DFT results

1 ML H(fcc)/Ru(0001), surface Ru atom (bonded to 3 H and 9 Ru, and to C of the adsorbate; 0.5 Å above the adsorbate-free surface's top heavy atom) beside intact adsorbed CO, coverage = 0.99/nm2 by RPBE ΔSCF on r2SCAN+rVV10 geometries → core-level Ru 3d5/2 binding energy (from the Fermi level, calibrated to one measured line) 280.29 eV, core-level Ru 3d5/2 binding-energy shift (relative to the substrate's own line) 0.29 eV
RuAl(110) (clean surface), surface Ru atom (bonded to 6 Al and 4 Ru, and to C of the adsorbate; 0.1 Å above the adsorbate-free surface's top heavy atom; one of 2 alike) beside intact adsorbed CH2, coverage = 1.00/nm2 by RPBE ΔSCF on r2SCAN+rVV10 geometries (remark: its lab check passed, but had no case like this; its calibration, in a metal, may not carry over) → core-level Ru 3d5/2 binding energy (from the Fermi level, calibrated to one measured line) 278.98 eV
gaseous tricarbonyl(1,3-cyclohexadiene)ruthenium (Ru(chd)(CO)3), Ru atom (bonded to 7 C), isolated molecular species by PBEsol ΔSCF on r2SCAN+rVV10 geometries (remark: its lab check passed, but lacked some of these elements; its calibration, in a metal, may not carry over; less sure for a transition metal in a compound) → core-level Ru 3d5/2 binding energy (from the vacuum level, calibrated to one measured line) 287.23 eV